DD-PBE0 on HSE06 geometries run on alpha-alumina (space group R3̄c, No. 167), Hg on the Al site, charge +2, spin 1/2, about C1 symmetry, nucleus: O with 4 Al at 1.86 to 1.98 Å, 2.53 Å from the atom with the most spin finished: Fermi contact hyperfine coupling a_iso of ¹⁷O = -7.72 MHz, anisotropic ¹⁷O hyperfine coupling constant b (A∥ = a + 2b) = -7.29 MHz, eQV_zz/h at the ¹⁷O nucleus = 2.03 MHz, Voronoi spin population of the atom = 0.040 electrons
hybrid DFT (HSE06) run on hafnon (hafnium silicate), La on the Hf site adjacent to Si on the Hf site, charge -2, spin 1/2, about C1 symmetry, nucleus: O with 2 Si at 1.64 to 1.77 Å and 1 La at 2.41 Å, 1.77 Å from the atom with the most spin finished: smallest-magnitude principal value of the ¹⁷O hyperfine tensor = -36.9 MHz, oxygen-17 hyperfine interaction tensor eigenvalue with the middle absolute value = -37.2 MHz, ¹⁷O principal hyperfine coupling constant (largest in magnitude) = -64.0 MHz, core spin-polarisation contribution to A_iso(¹⁷O) = 6.39 MHz
harmonic transition-state theory on RPBE//rev-vdW-DF2 run on elementary step H₂* → 2 H* on the Al/Ir-terminated (110) surface of IrAl bearing 8.8 preadsorbed CH₃ per nm², supercell area of 1.02 nm² (remark: the barrier may be too low, as DFT didn't follow the whole path) finished: log10 kf(200 °C) in s⁻¹ = -8.0, log10 kf(300 °C) in s⁻¹ = -5.0, log10 kf(400 °C) in s⁻¹ = -2.9, log10 of the reverse rate constant in s⁻¹ at 300 °C, per site at unit coverages = -4.3, log10 of the unblocked reaction probability per gas-surface encounter at 300 °C (no blocking by the layer) = -17.3
harmonic transition-state theory on RPBE//rev-vdW-DF2 run on reaction Rh(acac)(CO)2* → Rh(acac)(CO)* + CO* on Rh(111) precovered with 7.6 CO per nm², 1.57 nm² cell, acac: acetylacetonate (remark: may be too fast, as any rise to the separated fragments isn't counted; the reactant is unbound in this method, so this means little) finished: log10 kf(200 °C) in s⁻¹ = 8.1, log10 kf(300 °C) in s⁻¹ = 9.0, log10 kf(400 °C) in s⁻¹ = 9.7
r2SCAN on r2SCAN+rVV10 geometries run on SiO₂(101) (α-cristobalite, single SiOH: 4.9 nm⁻²), C atom (in a molecule with no bond to the surface; bonded to H, 2 C and Hf; one of 10 alike) of intact adsorbed HfCp2Me2, areal coverage of 0.61 per square nanometer finished: Bader charge on C in the ground state = -0.14 e, Bader charge on core-ionised C, counting the hole's positive charge = -1.27 e, Bader electrons gained by the adsorbate upon core-hole creation (overestimates the charge transfer) = 0.05, CLS_max − CLS_min for C 1s over like atoms (initial state) = 0.12 eV
PBEsol on rescaled r2SCAN geometries run on cubic iridium (space group Fm3̄m, No. 225), free-standing 3.11 nm thick (111) film, 14-atomic-layer slab, ordered N adsorption on the top side at a coverage of 7.8 × 10¹⁴ atoms/cm² (remark: this method missed its lab check on elements' work functions) finished: WF (avg. of top and bottom faces) = 5.90 eV
DFT (r2SCAN) run on a-InZnO (In:Zn = 1:3), O atom (bonded to 4 Zn; 3.70 Å from the defect) at an O vacancy holding one H (charge -1; as H on metal; the missing O was bonded to 2 In and 2 Zn; nearest metals Zn at 2.1 Å, In at 2.2 Å, In at 2.3 Å, Zn at 2.8 Å and Zn at 3.0 Å) (remark: such values missed their lab check; a learned potential made the glass; it may ionize in a larger cell; metals trap two of the electrons, and in HSE06 such forms are almost never as stable as charge +1) finished: ¹⁷O quadrupolar coupling constant C_Q = -1.35 MHz, ηQ = 0.72
r2SCAN+rVV10 run on 6-atom Mn cluster on the clean buckled-dimer Si(100)-p(2×2) surface, lowest-energy isomer identified, without surface reaction (remark: this method missed its lab check; an atom lies within the surface; includes a change of depth between the clusters; the flat form isn't level) finished: fragmentation energy into adsorbed clusters of 4 and 2 atoms = 0.73 eV